{"formula": "gas-phase dissociation InMe(NH2)2 → In(NH2)2 + CH3", "xc": "PBE0-D3(BJ)//ωB97X-D3(BJ)", "remark": "not checked against measurements", "BDE(0 K) [eV]": 2.62}
{"formula": "gas-phase reaction Rh(cod)Cp → Rh(cyclo[CH2CH2CHCHCH2CHCHCH])Cp + H", "case": "cod: 1,5-cyclooctadiene", "xc": "CCSD(T)//PBE0-D3(BJ)", "remark": "not checked against measurements", "298 K enthalpy of reaction [kJ/mol]": 374.4}
{"formula": "F_O defect in amorphous InGaZnO4 with a low mass density of 5.53 g cm⁻³", "case": "O site, original bond lengths 1.91 Å (Ga) and 2.01, 2.03, 2.19 Å (Zn)", "xc": "hybrid DFT (HSE06)", "remark": "a learned potential made the glass; not checked against measurements; one site in one model", "ΔE_rxn of O vacancy filling (½F2 reference, charge 0 → +1, EF = EC, negative when favored) [eV]": -4.86, "ΔE_rxn of O vacancy filling (½F2 reference, charge +2 → +1, EF = EC, negative when favored) [eV]": -4.64}
{"formula": "Pca2_1 ZrO2 (001) slab in vacuum (6 cation layers)", "case": "polar axis [001], coverage of 3 H2O per 27 Å² on each face, with 1 H⁺ per 27 Å² shifted from the positive face to the negative face", "xc": "r2SCAN+rVV10", "remark": "not checked against measurements; some molecules are loosely bound and turn easily; sensitive to the arrangement of H; the k-mesh can miss a band edge", "ionization energy (IE) of the surface toward which the polarization points [eV]": 6.37, "ionization potential (IP) of the negative polar face [eV]": 5.47, "electron affinity of the positive polar surface [eV]": 1.95, "electron affinity E_vac − EC on the side with negative bound polarization charge [eV]": 1.05, "theoretical band gap Eg (counting any surface states) [eV]": 4.42}
{"formula": "GaAs(100)-(2×2), ending in As dimers with one H each", "case": "etch step *AsH + HBr(g) → Br (on 2 Ga) + *AsH-H (HBr splitting its H-Br bond), periodic surface cell, 1.28 nm² in area", "xc": "transition-state theory on rev-vdW-DF2//r2SCAN+rVV10", "remark": "not checked against measurements", "log10 of the reaction rate per free site (s⁻¹) from the gas at 1 Torr and 25 °C": -1.8, "log10 of the reaction rate per free site (s⁻¹) from the gas at 1 Torr and 250 °C": 0.3, "log10 of the reaction rate per free site (s⁻¹) from the gas at 1 Torr and 600 °C": 1.5, "base-10 logarithm of the forward rate constant in s⁻¹ at 25 °C, with the adsorbed state as the initial state": 3.0, "base-10 logarithm of the forward rate constant in s⁻¹ at 250 °C, with the adsorbed state as the initial state": 7.1, "base-10 logarithm of the forward rate constant in s⁻¹ at 600 °C, with the adsorbed state as the initial state": 9.4}
{"formula": "clean RuAl(110)", "case": "surface Ru atom (bonded to 6 Al and 4 Ru, and to C and Al of the adsorbate; 0.2 Å above the adsorbate-free surface's top heavy atom) beside intact adsorbed AlMe2(OiPr), adsorbate coverage of 1.00 per nm²", "xc": "r2SCAN ΔSCF on r2SCAN+rVV10 geometries", "remark": "its lab check passed, but had no case like this; at best metastable, as a reacted form is lower", "Ru 3d5/2 chemical shift referenced to the substrate's own Ru 3d5/2 line [eV]": 0.19, "initial-state component of the Ru 3d5/2 binding energy shift with respect to the substrate line [eV]": 0.19, "ΔBE_final(Ru 3d5/2) vs. substrate peak [eV]": 0.00}
{"formula": "Hf0.5Zr0.5O2 in the tetragonal P42/nmc phase with 3.12% lanthanum and 3.12% tantalum substitution on the cation sublattice", "case": "0 GPa, Hf15Zr15LaTaO64 quasirandom supercell, single configuration", "xc": "DFT (PBEsol)", "remark": "not checked against measurements", "shortest lattice parameter of the pseudocubic cell [Å]": 5.072, "second-longest pseudocubic lattice parameter [Å]": 5.077, "longest pseudocubic lattice parameter [Å]": 5.195}
{"formula": "amorphous SiOCN with 11 at.% H (Si40O40N18C10H14 model)", "case": "reaction Si-C + HF → Si-F + H-C of one molecule with one Si-C bond, at a representative 1.88 Å Si–C bond, attacked Si coordinated by 2 O, 1 N and 1 C, leaving C by 2 H and 2 Si at 106°, 106° and 129° to the bond", "xc": "rev-vdW-DF2 on r2SCAN+rVV10 geometries", "remark": "the same calculation in r2SCAN+rVV10 missed its lab check on reaction energies; the glass is a bond-switching model", "energy change on reaction, starting from the free gas and the gas-free glass (negative when favoured) [eV]": -0.14}
{"formula": "Cu", "sg": "Fm-3m", "case": "jump of one solute Mo atom into a neighboring Cu vacancy, 2.53 Å jump with fractional vector 0, 0.5, 0.5", "xc": "RPBE + a wind-force scattering model", "remark": "the same calculation in r2SCAN missed its lab check; not relaxed in its magnetic state", "K (= Z*w·ρ, j ∥ jump direction, negative along the electron flow) [μΩ·cm]": -776}
{"formula": "heavily boron-doped ZnO (P63mc, 2.78% of the zinc replaced, 1.2×10²¹ dopant atoms/cm³)", "case": "periodic dopants in the neutral charge state, lattice vectors of the r2SCAN-relaxed undoped host, spin-orbit effects omitted", "xc": "LAK on r2SCAN geometries", "remark": "the same calculation in HSE06 missed its lab check", "Burstein–Moss shift ΔEBM (undoped host, rigid bands, same electron concentration) [eV]": 1.319, "rigid-band conductivity effective mass of the pure host at the same free-electron density [m_e]": 0.469, "unscreened intraband plasma energy ħω_p of the dopant-free host with the Fermi level rigidly shifted to the same electron density [eV]": 1.86}
{"formula": "In2O3 in the amorphous state", "case": "O atom (neighbours In at 2.04 Å (which has 5 O), In at 2.12 Å (6 O), In at 2.13 Å (5 O); 2.6 Å from the defect) at an O vacancy (charge +2; the missing O was bonded to 4 In; nearest metals In at 2.3 Å, In at 2.5 Å, In at 2.5 Å, In at 2.6 Å and In at 3.1 Å)", "xc": "r2SCAN with half a core hole", "remark": "such values missed their lab check; a learned potential made the glass", "O K-edge XAS onset shift vs. the same atom in the defect-free structure [eV]": -0.41, "shift in the center of gravity of the O K-edge absorption relative to the same atom without the defect [eV]": -0.34}
{"formula": "trimethyl(pyrrolidino)silane adsorbed on hydroxylated α-Al2O3(0001), with 15.3 bridging OH per nm²", "case": "adsorbed as the whole molecule, 0.73 per square nanometre", "xc": "r2SCAN+rVV10", "net Bader charge of the adsorbate [e]": 0.01, "adsorption-induced vacuum level shift [eV]": -0.08}
{"formula": "the reaction HCl* → Cl* + H* on Mo/Si-terminated tetragonal MoSi2(110)", "xc": "optB88-vdW//rev-vdW-DF2", "remark": "not checked against measurements", "ΔE_rxn (species adsorbed separately) [eV]": -1.23}
{"formula": "interstitial hydrogen near the interface of a HfO2/SiO2 stack on Si0.5Ge0.5(001) strained to the Si lattice", "case": "3.0 Å into the amorphous SiO2 from interface 2, the first interface of SiO2 with HfO2, bonded to 1 O at charge +1, bonded to 1 Si at charge -1", "xc": "TASK", "remark": "one site in one model; one charge is only metastable; a lower state of another sort isn't counted; the same calculation in HSE06 missed its lab check", "thermodynamic charge transition level ε(+1/-1) referenced to the Si0.5Ge0.5 valence band maximum [eV]": -0.75}
{"formula": "(2×2)-O/Ru(0001) (0.25 ML, hcp hollow)", "case": "C atom (in C6H6, which has no bond to the surface; bonded to H and 2 C; one of 6 alike) of reacted Mo(C6H6)2 (split into C6H6Mo (on O and Ru) and C6H6 (with no bond to the surface)), adsorbate coverage of 0.99 per nm²", "xc": "PBEsol ΔSCF on r2SCAN+rVV10 geometries", "remark": "its lab check passed, but had no case like this; other products may be lower; a charge-transfer final state, so the main line may lie higher", "BE(C 1s) relative to the Fermi edge with single-line experimental calibration [eV]": 284.39}
{"formula": "heavily cadmium-doped GaN (P63mc, 6.25% of the gallium replaced, 2.7×10²¹ dopant atoms/cm³)", "case": "periodic dopants in the neutral charge state, lattice vectors of the r2SCAN-relaxed undoped host, spin-orbit effects omitted", "xc": "TASK on r2SCAN geometries", "remark": "not checked against measurements; its carriers are neither clearly free nor bound; the valence band edge is ill-defined", "theoretical mean energy of the in-gap dopant band (minority spin, VBM = 0) [eV]": 0.37, "theoretical lower edge of the minority-spin impurity band in the gap relative to the VBM [eV]": -0.05, "theoretical in-gap IB maximum, E_max − Ev (minority spin) [eV]": 0.66, "filling fraction of the minority-spin dopant-induced band in the bandgap [%]": 19, "Cd character of the minority-spin in-gap impurity band [%]": 16, "contribution of the atoms neighboring Cd to the minority-spin in-gap impurity band [%]": 63}